Calculations on CoCp(CO)2 adsorbed on fluorinated anatase TiO2(101), with 5.2 terminal F and 5.2 bridging F per nm² (coverage 0.86 per nm², intact) with r2SCAN+rVV10 (remark: the gap nearly closes, so it's sensitive to the cell and method) yield a shortest Co(adsorbate)-F(surface) bond length of 2.24 Å, a maximum change in Co–C bond length upon adsorption of 0.084 Å, a largest change in d(C–C) from the free to the adsorbed molecule of 0.037 Å and a maximum change in C–O bond length upon adsorption of -0.018 Å.